* ordered Ba1.5Ca0.5Zn [P4mm]: r²SCAN ⟨V_Bader⟩(Ba) 41.1 Å^3, ⟨V_Bader⟩(Ca) 27.9 Å^3, ⟨V_Bader⟩(Zn) 44.9 Å^3
* Ba4RhAg [C2/c]: r2SCAN+rVV10 ⟨V_Bader⟩(Ba) 37.6 Å^3, ⟨V_Bader⟩(Rh) 44.3 Å^3, ⟨V_Bader⟩(Ag) 50.4 Å^3
* Ca2Co5C4 [Fmmm]: r²SCAN ⟨V_Bader⟩(Ca) 11.8 Å^3, ⟨V_Bader⟩(Co) 10.5 Å^3, ⟨V_Bader⟩(C) 10.3 Å^3
* TiVWMo3 [P2_1/m]: r²SCAN ⟨V_Bader⟩(Ti) 9.9 Å^3, ⟨V_Bader⟩(V) 11.3 Å^3, ⟨V_Bader⟩(W) 18.6 Å^3, ⟨V_Bader⟩(Mo) 17.2 Å^3
* C24H14N2 [P2_1]: r2SCAN+rVV10 ⟨V_Bader⟩(C) 11.5 Å^3, ⟨V_Bader⟩(H) 6.3 Å^3, ⟨V_Bader⟩(N) 15.2 Å^3
* KCeSeS [R3m]: r2SCAN+rVV10 ⟨V_Bader⟩(K) 22.2 Å^3, ⟨V_Bader⟩(Ce) 20.9 Å^3, ⟨V_Bader⟩(Se) 39.0 Å^3, ⟨V_Bader⟩(S) 36.4 Å^3
* HfSnBi [P4/nmm]: r2SCAN+rVV10 ⟨V_Bader⟩(Hf) 16.6 Å^3, ⟨V_Bader⟩(Sn) 24.9 Å^3, ⟨V_Bader⟩(Bi) 31.5 Å^3
* C2H14Mn2N2O10P2 [P1]: r2SCAN+U+rVV10 ⟨V_Bader⟩(N) 13.3 Å^3, ⟨V_Bader⟩(H) 3.2 Å^3, ⟨V_Bader⟩(Mn) 10.2 Å^3, ⟨V_Bader⟩(C) 7.5 Å^3, ⟨V_Bader⟩(P) 2.8 Å^3, ⟨V_Bader⟩(O) 15.7 Å^3